Within DFT (r2SCAN), Si substituting for Mo at the coincidence interface of tetragonal MoSi2(110) with Si-terminated 3C-SiC(111) (one antisite atom per 0.71 nm², matched at 4:9 surface cells, rotated by 0.1°, SiC strained by -2% and -2.3%) (remark: this method missed its lab check; an idealized interface, with no sites tried inside the SiC) is found to have a Rice-Wang change in the work of separation per antisite atom (negative if embrittling) (antisite atom on the MoSi2 fracture surface) of -0.96 eV and a change in the work of separation per area (antisite atom on the MoSi2 fracture surface) of -0.22 J/m².

Within DFT (r2SCAN), Mo substituting for Si at the coincidence interface of tetragonal MoSi2(110) with β-Si3N4(0001) (one antisite atom per 0.53 nm², matched at 3:1 surface cells, rotated by 29.9°, Si3N4 strained by 3.1% and 2.8%) (remark: this method missed its lab check; an idealized interface, with no sites tried inside the Si3N4; the fracture surfaces are metastable) is found to have a Rice-Wang change in the work of separation per antisite atom (negative if embrittling) (antisite atom on the MoSi2 fracture surface) of 0.72 eV and a change in the work of separation per area (antisite atom on the MoSi2 fracture surface) of 0.22 J/m².

Within RPBE, Al substituting for Ni at the coincidence interface of NiAl(110) with bcc Ta(110) (one antisite atom per 0.70 nm², matched at 2:3 surface cells, rotated by 0°, Ta strained by 0.1% and 0.1%) (remark: the same calculation in r2SCAN missed its lab check; an idealized interface, with no sites tried inside the Ta; the conductor would break within itself first) is found to have a Rice-Wang change in the work of separation per antisite atom (negative if embrittling) (antisite atom on the NiAl fracture surface) of -0.59 eV.

Within DFT-PBEsol, Al replacing Ni at the coincidence heterointerface of NiAl(110) and the Si-terminated (111) face of 3C-SiC (one antisite atom per 1.16 nm², matched at 10:14 surface cells, rotated by 10.9°, SiC strained by 1.4% and -0.6%) (remark: the same calculation in r2SCAN missed its lab check; an idealized interface, with no sites tried inside the SiC; a lower, rearranged form isn't counted; a lower, rearranged form on a fracture surface isn't counted; includes a transfer of charge that parted faces wouldn't have) is found to have a Rice-Wang change in the work of separation per antisite atom (negative if embrittling) (antisite atom on the SiC fracture surface) of -0.69 eV.

Within RPBE, aluminum substituted for scandium at the symmetrical Σ11 (113)[1-10] tilt boundary in Al3Sc with the L1_2 structure (one antisite atom per 1.11 nm²) (remark: not checked against measurements) is found to have a Rice-Wang change in the work of separation per antisite atom (negative if embrittling) (antisite atom at its most stable site on either fracture surface) of -0.17 eV.

Within RPBE, W replacing Si at the (112)[1-10] STGB in C11b WSi2 (one antisite atom per 0.82 nm²) (remark: not checked against measurements) is found to have a Rice-Wang change in the work of separation per antisite atom (negative if embrittling) (antisite atom left where the cleavage finds it) of 0.17 eV.

substitutional Ni on Si sites at the Σ11 (113)[1-10] symmetric tilt grain boundary of fluorite-type NiSi2 (one antisite atom per 0.72 nm²) was studied in DFT (r2SCAN) (remark: not checked against measurements), where its Rice-Wang change in the work of separation per antisite atom (negative if embrittling) (antisite atom left where the cleavage finds it) equals 1.39 eV, its change in the work of separation per area (antisite atom left where the cleavage finds it) equals 0.31 J/m² and its free-surface segregation energy from a substitutional site in bulk NiSi2 (negative if bound) (antisite atom left where the cleavage finds it) equals 1.63 eV.

Within DFT (r2SCAN), Si substituting for Ni at the coincidence interface of Pnma NiSi(010) with Ta-terminated WC-type TaN(0001) (one antisite atom per 1.42 nm², matched at 5:19 surface cells, rotated by 7.4°, TaN strained by 3.5% and -3%) (remark: this method missed its lab check; an idealized interface, with no sites tried inside the TaN; a lower, rearranged form on a fracture surface isn't counted; the host has moments that may be an artifact; the conductor would break within itself first) is found to have a Rice-Wang change in the work of separation per antisite atom (negative if embrittling) (antisite atom on the TaN fracture surface) of -0.04 eV and a change in the work of separation per area (antisite atom on the TaN fracture surface) of 0.00 J/m².

Sc substituting for Al at the Al3Sc(111)/Ta-terminated WC-type TaN(0001) coincidence interface (one antisite atom per 0.87 nm², matched at 1:4 surface cells, rotated by 0°, TaN strained by -1.6% and -1.6%) was studied in DFT-PBEsol (remark: the same calculation in r2SCAN missed its lab check; an idealized interface, with no sites tried inside the TaN; the conductor would break within itself first), where its Rice-Wang change in the work of separation per antisite atom (negative if embrittling) (antisite atom on the TaN fracture surface) equals -0.21 eV.

substitutional Co on Si sites at the Σ11 (113)[1-10] symmetric tilt grain boundary of fluorite-type CoSi2 (one antisite atom per 0.94 nm²) was studied in DFT (r2SCAN) (remark: not checked against measurements; the host has moments that may be an artifact; the fracture surfaces are metastable), where its Rice-Wang change in the work of separation per antisite atom (negative if embrittling) (antisite atom at its most stable site on either fracture surface) equals -0.46 eV, its change in the work of separation per area (antisite atom at its most stable site on either fracture surface) equals -0.08 J/m² and its free-surface segregation energy from a substitutional site in bulk CoSi2 (negative if bound) (antisite atom at its most stable site on either fracture surface) equals -1.36 eV.

Within rev-vdW-DF2, Sc substituting for Al at the coincidence interface of Al3Sc(111) with two sheets of graphene (one antisite atom per 0.87 nm², matched at 3:16 surface cells, rotated by 30°, graphene strained by 1.8% and 1.8%) (remark: the same calculation in r2SCAN missed its lab check; an idealized interface, with no sites tried inside the graphene) is found to have a Rice-Wang change in the work of separation per antisite atom (negative if embrittling) (antisite atom on the graphene fracture surface) of 3.87 eV.

Co substituting for Si at the coincidence interface of B20 CoSi(001) with bcc Ta(110) (one antisite atom per 1.15 nm², matched at 6:15 surface cells, rotated by 1°, Ta strained by 2.7% and -3.2%) was studied in DFT (r2SCAN) (remark: this method missed its lab check; an idealized interface, with no sites tried inside the Ta; a lower structure may exist; the host has moments that may be an artifact; the interface was relaxed in a higher electronic state; the conductor would break within itself first), where its Rice-Wang change in the work of separation per antisite atom (negative if embrittling) (antisite atom on the Ta fracture surface) equals 1.69 eV and its change in the work of separation per area (antisite atom on the Ta fracture surface) equals 0.24 J/m².